Computed values

compound	symmetry	system	functional	remark	result
β-phase Ga2O3 (C2/m) at a doping level of 3.2×10²¹ cm⁻³ (H substituting for 5.56% of the O atoms)	-	neutral dopants periodically arranged on C_s sites adjoining 3 Ga (including 1 tetrahedral), undoped lattice constants from r2SCAN, SOC omitted	TASK on r2SCAN geometries	not checked against measurements; another form is close in energy, and other methods may prefer it; its carriers are neither clearly free nor bound	ΔE_V on doping (host-core aligned) -0.095 eV; fraction of spectral weight preserved at the valence band edge 83 %; H contribution to the valence band maximum 0.2 %; conduction-band shift ΔE_c relative to the undoped crystal, aligned at the host cores 0.353 eV; remaining spectral weight at the bottom of the conduction band 90 %; projection of the CBM state onto H 2.5 %
second transition state for Si-N bond cleavage in the silicon nitride cluster model Si(NHSiH3)2F-NHSiH3 by HCl in water	-	3 further explicit waters, etchant at 1 mol/L, its parts already together, associative path; at this point: Si-N breaks	ωB97M-V/SMD//B3LYP-D4	-	Si-N WBO (bond to leaving group) 0.13; partial charge on the central Si from IAO population analysis 1.70 e; net atomic charge of the leaving N from IAO population analysis -1.00 e
aqueous conversion of [TiF2(OH)3(H2O)]⁻ (distorted octahedral, singlet) to [TiF2(OH)3]⁻ (trigonal bipyramidal, singlet)	-	H₂O(l) used to balance the equation	r2SCAN-D4/SMD//B3LYP-D4 with no outer waters	not checked against measurements	standard Gibbs energy difference (products − reactants) at 25 °C -12.6 kJ mol⁻¹
Al3Sc (scandium trialuminide)	Pm-3m, No. 221	Ta_Al at the (111) SISF, R = 1/3[-1-12]	RPBE on r2SCAN geometries	not checked against measurements	E_seg at the site nearest the fault plane, negative for binding -0.154 eV; ΔE_seg (most favorable site near the fault, negative = segregation favored) -0.154 eV